First-principles data

CCSD(T)//ωB97X-D3(BJ) predicts that gaseous Si(CF3)Cl3 (name: trichloro(trifluoromethyl)silane) (remark: not checked against measurements) has a vertical ionization energy of 12.25 eV, an adiabatic ionization energy of 11.00 eV and an anion vertical detachment energy of 2.90 eV.

r2SCAN-D4//ωB97X-D3(BJ) predicts that gaseous CuClBr (name: bromochlorocopper) has a vertical ionization energy of 10.23 eV.

ωB97M-V//ωB97X-D3(BJ) predicts that gaseous NiCl2(C2H4) (name: dichloro(ethylene)nickel) (remark: not checked against measurements) has a vertical ionization energy of 10.34 eV, an adiabatic ionization energy (the cation is rearranged) of 9.40 eV, a vertical electron affinity of 2.46 eV, an adiabatic electron affinity of 2.79 eV and an anion vertical detachment energy of 3.18 eV.

r2SCAN-D4//ωB97X-D3(BJ) predicts that gaseous SnH(SiH3) (name: hydrido(silyl)tin) (remark: not checked against measurements) has a vertical ionization energy of 8.32 eV, an adiabatic ionization energy (the cation is rearranged) of 7.38 eV, a vertical electron affinity of 1.63 eV, an adiabatic electron affinity of 1.75 eV and an anion vertical detachment energy of 1.79 eV.

B2GP-PLYP-D3(BJ)//ωB97X-D3(BJ) predicts that gaseous SiMe3(CH2Ph) (name: (benzyl)trimethylsilane) (remark: not checked against measurements) has a vertical ionization energy of 8.39 eV and an adiabatic ionization energy of 7.99 eV.

ωB97M-V//ωB97X-D3(BJ) predicts that gaseous Co(CO)(NO)(N2) (name: carbonyl(dinitrogen)(nitrosyl)cobalt) (remark: spin-contaminated; not a one-electron transition, so may not be a spectrum's first strong band) has a vertical ionization energy of 7.46 eV.

PBE0-D3(BJ)//ωB97X-D3(BJ) predicts that gaseous RuH(PF3)4 (name: hydridotetrakis(trifluorophosphine)ruthenium) (remark: not checked against measurements) has a vertical ionization energy of 8.12 eV, an adiabatic ionization energy of 7.30 eV, a vertical electron affinity of 2.36 eV, an adiabatic electron affinity of 3.37 eV and an anion vertical detachment energy of 4.57 eV.

r2SCAN-D4//ωB97X-D3(BJ) predicts that gaseous AsH2Et (name: ethylarsine) (remark: this method's mean absolute error is over its lab check's limit) has a vertical ionization energy of 9.27 eV.